When SrI2·2H2O (space group C2/c) is calculated with r2SCAN + SOC, the r2SCAN band gap with spin-orbit coupling is 3.84 eV.

When Hf2ZrN (space group Cmmm) is calculated with r2SCAN, the mean atomic volume is 17.6 Å³/atom.